We ran HSE06 ΔSCF on r²SCAN+rVV10 geometries on a surface Hf atom (bonded to 6 O, and to N of the adsorbate; 1.5 Å below the adsorbate-free surface's top heavy atom) beside the adsorbed product of the step O-Hf(NEt2)3* + H2O → O-Hf(NEt2)2(OH)* + HNEt2 (earlier: Hf(NEt2)4 binds at O-H and loses NEt2 as HNEt2) on hydroxylated monoclinic HfO2(-111) surface (2.3 terminal OH/nm², 2.3 bridging OH/nm²) (coverage = 0.76/nm2) (remark: its lab check passed, but had no case like this; its calibration, in a metal, may not carry over; the product may have lower forms; less sure for a transition metal in a compound) and found that its Hf 4f7/2 BE (vs. E_vac of the adsorbate-free surface, one-point calibration to experiment) is 21.44 eV.

When F atom transfer from adsorbed CCCC(CF)O to the Al-terminated θ-CuAl2(001) surface, leaving CCCC(C)O* is calculated with rev-vdW-DF2 (remark: not checked against measurements; the surface itself rearranges), the reaction energy with each species adsorbed separately is -2.14 eV.

We ran ωB97X-D3(BJ) on the product complex (PC) for the ligand exchange MoOCl4(g) + AlH(CH3)2(g) → MoH(O)Cl3(g) + Al(CH3)2Cl(g) (singlet state) and found that its r(Mo–Cl) of the scissile bond is 2.70 Å, its Mayer bond index of the Mo-Cl bond that the reaction cleaves is 0.47, its r(Al–H) of the scissile bond is 3.25 Å, its Mayer bond index of the Al-H bond that the reaction cleaves is 0.00, its r(Mo–H) for the bond made in the reaction is 1.66 Å and its MBO(Mo–H) for the bond formed during the reaction is 0.91.

When gaseous Hf(NMe2)2(NEtMe)⁺ (singlet, cation of: bis(dimethylamido)(ethylmethylamido)hafnium) is calculated with ωB97X-D3(BJ), the Hf–N interatomic distance (central atom to ligand) is 1.982 Å, the minimum bond angle θ(N–Hf–N) is 111 degrees and the ∠(N–Hf–N)_max is 112 degrees.

When the reaction O-H* + Hf(NMe2)4 → O-Hf(NMe2)3* + HNMe2 (Hf(NMe2)4 = tetrakis(dimethylamido)hafnium) at a full inhibitor layer of bis(dimethylamino)dimethylsilane (bound by SiMe2(NMe2)2 + H* → SiC4H12N* + C2H7N; 1.4 per nm²), less one molecule per cell, on Cu2O(100) with bridging OH at an areal density of 5.6/nm², standing in for copper's native oxide (cell footprint 1.43 nm², gas pressure set to 10 Pa) is calculated with transition-state theory on HSE06-D3(BJ)//r²SCAN+rVV10 (remark: not checked against measurements; an unconfirmed saddle; with estimated vibrations), the Ea(from adsorbed state, 250 °C) in the Arrhenius rate law is 0.14 eV, the log10 of the rate constant from the adsorbed state in s⁻¹ at 250 °C is 11.7, the log10(k_−1/s⁻¹) for the reverse step at 250 °C is 5.0 and the log10 of the reaction probability at 250 °C is 0.0.

We ran r²SCAN+rVV10 on the reaction SiH3* → SiH2* + H* (decomposition of an adsorbed fragment; the group's H moves to a surface Si atom that is three or more bonds from its site, and its Si atom bonds to a surface Ge atom that is bonded to its site) at the two atoms of one dimer (Si-SiH3 and Ge-H) on otherwise clean Si(001)-2×1 (2.36 nm² cell) (remark: a bare dimer is flat rather than buckled in some state) and found that its d(H-Si) of the new bond, product is 1.49 Å and its d(Si-Ge) of the new bond, product is 2.38 Å.

We ran RPBE//r²SCAN+rVV10 on the removal of one surface atom as MgCl2(g) on hydroxylated MgO(111), with 13.1 bridging OH per nm², after replacing 13.1 OH per nm² by Cl (0.92 nm² cell) (remark: not checked against measurements; a rebuilt layer, which a real surface needn't reach; an upper bound) and found that its energy cost of removal at the easiest site found, with any ligands abstracted from the surface is 1.98 eV.

When polar orthorhombic (Pca21) HfO2 with Ti on 12.5% of the cation sites (stress-free, one quasi-random Hf28Ti4O64 cell, single domain, axis 1 the long one and 3 along the polarization as counted from fluorite) is calculated with r²SCAN+rVV10 (remark: not checked against measurements), the C44 is 92 GPa, the C55 is 87 GPa and the C66 is 133 GPa.

We ran r²SCAN ΔSCF on r²SCAN+rVV10 geometries on an O atom (in C13H17HfO; bonded to C and Hf; accepting 2 H bonds from O) of the adsorbed product of the step O-H* + Hf(MeCp)2Me(OMe) → O-Hf(MeCp)2(OMe)* + CH4 on α-cristobalite SiO2(101) with 4.9 single silanols per nm² (coverage 0.61 per nm²) (remark: not checked against measurements; the product may have lower forms) and found that its core-level O 1s binding-energy shift (relative to O bonded to C and Hf in gaseous Hf(MeCp)2Me(OMe)) is 0.66 eV, its initial-state part of the O 1s shift (relative to O bonded to C and Hf in gaseous Hf(MeCp)2Me(OMe)) is 1.27 eV and its final-state (screening) part of the O 1s shift (relative to O bonded to C and Hf in gaseous Hf(MeCp)2Me(OMe)) is -0.61 eV.

We ran ωB97M-V//r²SCAN+rVV10 on the reaction Ru(tmm)(CO)3 → RuC7H6O3* (in which the surface's Si-N bond parts; Ru(tmm)(CO)3 = tricarbonyl(trimethylenemethane)ruthenium) on amorphous Si3N4 bearing 4.3 fluorine atoms and 4.3 NH groups per square nanometer (lateral cell area: 1.16 nm²) (remark: not checked against measurements; its edge-sharing tetrahedra may be unusually reactive; one patch of a glass that a learned potential made; the slab has a lower form) and found that its energy change of reaction from isolated reactants to adsorbed products is -0.07 eV.

When Hf substituting for one Si atom at a depth of 2.6 Å in Si-terminated RhSi(011) (MnP structure) (cell edges b₀ < a₀ < c₀) is calculated with BEEF-vdW on rescaled rev-vdW-DF2 geometries (remark: the same calculation in rev-vdW-DF2 missed its lab check on pure metals; reference state: a whole plane shifted sideways, so it may depend on the slab's size), the energy of segregation from the corresponding site 4.2 Å deep to this site (negative if favorable) is -1.00 eV.

We ran a mean-field microkinetic model on r²SCAN+rVV10//rev-vdW-DF2 (worse than guessing on published processes) on thermal ALD of MoSi2 on Si-terminated tetragonal MoSi2(112) from MoH2Cp2, then SiH3N(CH3)2 (doses: 10 Pa for 2 s then 100 Pa for 10 s, with 5 s purges) (remark: this model missed its lab check; growth from the precursor alone may be false; the model has no sink for the precursor's carbon, so any that stays limits growth; saturation is unsure, as dense layers rebuild the surface; no growth of MoSi2; that may be false, as this functional puts deposition too far uphill; not yet steady) and found that its net growth per cycle (GPC) of Mo at 100 °C is 0.00 atoms/nm² and its net growth per cycle (GPC) of Si at 100 °C is 0.0062 atoms/nm².